First-principles data

| formula | space group | theory | result |
|---|---|---|---|
| BeZn$_3$Te$_2$S$_2$ | Cmm2, #35 | DFT (LDA) | shear modulus (VRH average) 34.63 GPa; Young's modulus E in the Hill approximation 89.34 GPa; maximum zone-centre phonon frequency ω$_{max}$ of the modelled cell 487.4 cm^-1; mixing enthalpy with respect to P$\bar{4}$3m BeZn$_3$Te$_4$ and P$\bar{4}$3m BeZn$_3$S$_4$ 70.42 meV/atom; Poisson's ratio (Voigt–Reuss–Hill average) 0.290; polycrystalline longitudinal sound velocity 4.758 km s⁻¹ |
| Li-Zr-Cu-Au compound LiZrCu$_3$Au | R3m, #160 | MACE-MPA-0 (machine-learned potential) | shear modulus (VRH average) 40.42 GPa; Young's modulus E in the Hill approximation 108.0 GPa; maximum zone-centre phonon frequency ω$_{max}$ of the modelled cell 305.6 cm^-1; Poisson's ratio (Voigt–Reuss–Hill average) 0.336; polycrystalline longitudinal sound velocity 4.326 km s⁻¹; speed of sound (shear waves, polycrystal) 2.152 km s⁻¹ |
| ZnSiAsP | I2$_1$2$_1$2$_1$, #24 | PET-OMAD-S (machine-learned potential) | shear modulus (VRH average) 47.08 GPa; Young's modulus E in the Hill approximation 117.9 GPa; mixing enthalpy with respect to I$\bar{4}$2d ZnSiP$_2$ and I$\bar{4}$2d ZnSiAs$_2$ 8.127 meV/atom; Poisson's ratio (Voigt–Reuss–Hill average) 0.252; polycrystalline longitudinal sound velocity 5.858 km s⁻¹; speed of sound (shear waves, polycrystal) 3.372 km s⁻¹ |
| InGa2Al2P5 | I-4m2 | GFN1-xTB (tight binding) | shear modulus (VRH average) 35.63 GPa; Young's modulus E in the Hill approximation 91.66 GPa; elastic constant C$_{11}$ 124.7 GPa; elastic constant C$_{12}$ 33.75 GPa; elastic constant C$_{13}$ 55.91 GPa; elastic constant C$_{33}$ 102.3 GPa |